Formula  Symmetry  Method  Imaginary part of the dielectric constant due to interband transitions at 3 eV  Imaginary part of the dielectric constant due to interband transitions at 5 eV
Ca2LaSi4  Immm  DFT-r2SCAN  13  7.2
Cr2FeMn  F-43m  DFT-r2SCAN  26  9.1